Simulation summary

Crystal	Space group	Case	Method	Remark	Result
polar o-phase (Pca21) HfO2 (001) film with 6 layers of metal ions and vacuum on both sides	-	polar axis c, 1×2 cell, with 2 × (OH⁻ added on the positive face and H⁺ added on the negative face), doped with 1 Nb for Hf and 1 N for O per 52 Å² cell, dopants in the outermost cation layer at the polarization's negative face	PBEsol on r2SCAN+rVV10 geometries	not checked against measurements; sensitive to the arrangement of H	change in the vacuum level difference across the slab relative to the undoped slab (positively polarised face minus negatively polarised face) -1.25 eV
cubic RuTi	Pm-3m	H_i migration, no tunneling	RPBE + harmonic transition-state theory on rescaled r2SCAN geometries and vibrations	not checked against measurements	log₁₀[D(100 °C)/(m² s⁻¹)] -11.0; log₁₀[D(400 °C)/(m² s⁻¹)] -9.1; log₁₀[D(800 °C)/(m² s⁻¹)] -8.2; Arrhenius activation energy E_a of diffusion at 400 °C 0.32 eV; log10 D_0 (D_0 in m²/s, T = 400 °C) -6.7
the gas-phase dissociative electron attachment e⁻ + NHCl2 → NCl2 + H⁻	-	-	B2GP-PLYP-D3(BJ)//ωB97X-D3(BJ)	not checked against measurements	0 K thermochemical limit for the reaction 2.78 eV
the reaction CH3CH* → CH3C* + H* on Co(0001)	-	-	harmonic transition-state theory on RPBE//rev-vdW-DF2	-	lg(k_fwd/s⁻¹) at 200 °C 12.4; lg(k_fwd/s⁻¹) at 300 °C 12.5; lg(k_fwd/s⁻¹) at 400 °C 12.6; log10 of the reverse rate constant in s⁻¹ at 300 °C, per site at unit coverages 7.0